| Compound | Space group | Functional | E_form [eV/atom] |
|---|---|---|---|
| Al6MoWCo4 | I4/mmm, tetragonal | PET-OMat-S (machine-learned potential) | -0.39 |